Computed values

tetragonal barium strontium fluoride (BaSr2F6) [I4/mmm] / DFT-r2SCAN / electric field gradient (EFG) V_zz at barium nuclei: -7.65 ×10²¹ V/m² / η_Q(Ba): 0.00 / absolute value of eQV_zz/h at the barium nucleus: 43.6 MHz / highest-frequency Ba NQR line: 21.8 MHz / electric field gradient (EFG) V_zz at strontium nuclei: 1.31 ×10²¹ V/m² / η_Q(Sr): 0.00
tetragonal intermetallic Mg2Au2Bi [P4/mbm] / DFT-r2SCAN / CIE L*: 89 / redness (a*): 0.00 / b*: 0.00 / CIELAB chroma C*: 0.00